Q: What does rev-vdW-DF2 give for the band of the Si-C stretch of CH2 bonded to C and Si (mixed with the skeletal bend at Si bonded to C, two Cl and O; symmetric Si-O stretch of O bonded to two Si; one mode per cell) at the reacting site after the step O-H* + Si(nPr)Cl3 → O-Si(nPr)Cl2* + HCl on amorphous SiO2 slab bearing 4.1 OH per square nanometer of surface (simulation cell of 1.5 nm²) (remark: one small patch, and a learned potential made the glass; the product may have lower forms)?
A: The average interatomic distance in the bonds that stretch is 1.851 Å.

Q: What does rev-vdW-DF2 give for the band of the symmetric Hf-F stretch of F bonded to two Hf (one mode per cell) on HfO2 (amorphous, F coverage 6.7 nm⁻²) (simulation cell of 1.2 nm²) (remark: one small patch, and a learned potential made the glass)?
A: The average interatomic distance in the bonds that stretch is 2.125 Å.